Calculated properties

RPBE gives nitrogen diffusion along the [001]-tilt Σ13 (510) symmetric grain boundary in bcc Mo (remark: the same calculation in r2SCAN missed its lab check) a segregation energy from its most stable site in bulk Mo (negative if bound) of -1.79 eV.